{"formula": "S at the Σ9 symmetric tilt grain boundary with [1-10] tilt axis and (114) habit plane in fcc Ir", "case": "substitutional at an Ir site 0.8 Å from the GB plane, one solute per 1.25 nm²", "xc": "r²SCAN", "remark": "this method missed its lab check", "energy change on moving the solute from a substitutional site in bulk Ir to the segregation site [eV]": -1.45}